When V_Al^{0} in AlC3Nb4 MAX phase (Al-rich) is calculated with r2SCAN meta-GGA, the ΔEf is 2.18 eV.
When V_O^{0} in orthorhombic Ag2O2Pd (space group Immm, No. 71) (O-rich) is calculated with r2SCAN meta-GGA, the ΔEf is 1.38 eV.
When a neutral Ga vacancy in InGa4Sb5 (space group R3m) (site 3a at 0 0 0.6, Ga-rich) is calculated with r²SCAN+rVV10 (remark: ends as Sb on Ga's site beside a vacancy of Sb), the ΔEf is 1.57 eV.
When V_O^{0} in triclinic Gd3O12Y5 (space group P1, No. 1) (1a site (0.01, 0.75, 0.96), O-rich conditions) is calculated with r2SCAN meta-GGA, the ΔEf is 6.89 eV.